First-principles data

r²SCAN on r²SCAN+rVV10 geometries predicts that an Al atom (bonded to C and 2 Cl, and to O of the surface) of intact adsorbed AlMeCl2 on O-precovered Ru(0001) (0.25 ML, hcp sites, 2×2) (surface coverage 0.99 nm⁻²) has a Bader charge of Al (ground state) of 2.35 e, a Bader charge of Al (with the core hole, counting its charge) of 2.45 e and an adsorbate's gain of Bader electrons with the core hole (which overstates the charge transfer) of 0.50.